DFT results

the (110) cubic Li2RhIn surface [F-43m, no. 216] was studied in r2SCAN, where its surface energy equals 1.03 J/m2. The (001) surface of Fe7Al [I4/mmm] was studied in RPBE, where its adsorption energy of whole N2 in RPBE equals -0.22 eV. orthorhombic Hf2TiN [Immm, no. 71] was studied in r2SCAN, where its formation energy equals -1.02 eV/atom. trigonal Mg2CdO3 [P-3m1, no. 164] was studied in r2SCAN+rVV10, where its magnetic moment equals 0.00 μB/atom. tetragonal Cu2InO4 [I41/a, no. 88] was studied in r2SCAN+rVV10, where its largest atomic moment equals 0.56 μB and its magnetisation equals 0.00 T. A neutral missing titanium atom (v_Ti) in tetragonal TiNi2Rh [P4/mmm, no. 123] (Ti-rich limit) was studied in r2SCAN, where its formation energy equals 4.15 eV. Within PBEsol, cubic Ti3Ga2N [P4132, no. 213] is found to have a density of 6.31 g/cm³, an energy above competing phases of 47 meV/atom and a states at Fermi level of 0.73 per eV per atom. Within r2SCAN+rVV10, a neutral missing indium atom (v_In) in orthorhombic tetraindium tritelluride (In4Te3) [Pnnm, no. 58] (In-rich limit) is found to have a formation energy of 0.43 eV. tetragonal CaRu4B4 [I41/acd, no. 142] was studied in r2SCAN, where its density equals 7.81 g/cm³, its energy above competing phases equals 44 meV/atom, its cohesive energy equals 6.15 eV/atom and its states at Fermi level equals 0.74 per eV per atom. rhombohedral antimony [R-3m, no. 166] was studied in r2SCAN, where its formation energy equals 0.00 eV/atom. Experiment gives Sb (amorphous, IV, explosive) a formation enthalpy of 2.54 kcal/mol (298 K, relative to crystalline Sb III). orthorhombic Fe2WO6 [Pbcn, no. 60] was studied in r2SCAN+U+rVV10, where its formation energy equals -1.93 eV/atom. Within r2SCAN, the (111) full-Heusler Sr2AuBi surface is found to have a surface energy of 0.49 J/m2. Within r2SCAN+rVV10, orthorhombic BaLaAgTe3 [Pnma, no. 62] is found to have a shear modulus of 14 GPa and a Young's modulus of 38 GPa. Within r2SCAN, rhombohedral YFe2Al [R-3m, no. 166] is found to have a density of 5.73 g/cm³, an energy above competing phases of 46 meV/atom, a cohesive energy of 4.45 eV/atom and a states at Fermi level of 0.61 per eV per atom. Within r2SCAN+rVV10, monoclinic PbNbTe6 [C2/m, no. 12] is found to have a formation energy of -0.24 eV/atom. Ni7PtSi8 [P-1] was studied in r2SCAN, where its shear modulus equals 88 GPa and its Young's modulus equals 227 GPa.